Simulation summary

[DFT-r2SCAN] intermetallic Mg6CuGa2 (No. 189), neutral V_Mg (13-fold site), 27-atom cell, from the pure elements: formation energy E_f = 0.93 eV
[DFT-r2SCAN] intermetallic BaMg2Bi2(101) slab (No. 139), 8.8 Å film: electron affinity = 3.37 eV
[DFT-PBEsol] yttrium gallium oxide Y3GaO (No. 221), neutral V_Y, 40-atom cell, from the pure elements: formation energy E_f = 0.92 eV
[DFT-HSE06] V5Ru6Si (Cmmm), neutral V vacancy (next to 8 Ru and 6 V), 36-atom cell, from the pure elements (remark: doubtful: it includes the strain energy of another functional's geometry): formation energy E_f = 0.90 eV
[DFT-HSE06] K2FeC4O4 (No. 70), Os_Fe, 1 in 4: computed largest spacing between adjacent energy levels near the Fermi level = 3.979 eV, computed E_gap (HOMO-LUMO) = 3.979 eV
[DFT-PBEsol] In2GeSTe2 (No. 156): atomic volume = 25.6 A^3/atom
[PBEsol+DMFT] CoPt2Cu (I4/mmm), (100) surface, 5.7 Å film: max. long-lived d moment (PM state) = 1.899 μB, max. instantaneous d moment = 2.021 μB
[HISS] yttrium indium iodide YInI6 (No. 5), 2D slab, 1 layer: ionisation energy = 7.52 eV
[r²SCAN+rVV10] intermetallic Fe2Co2PtNi(11-20) slab (No. 164), 8.1 Å film: magnetic moment per atom = 1.85 μ_B/atom
[DFT (LDA)] intermetallic SrAl2(11-20) slab (No. 191), 13.9 Å film: density of states N(E) averaged over approximately E_F ± 0.2 eV = 0.765 states/eV per atom
[HSE03] tungsten molybdenum nitride W5MoN6 (No. 156): density of states N(E) averaged over approximately E_F ± 0.4 eV = 0.584 states/eV per atom
[EAM (force field)] intermetallic Ni5Co5Cu (No. 8): atomic volume = 11.1 A^3/atom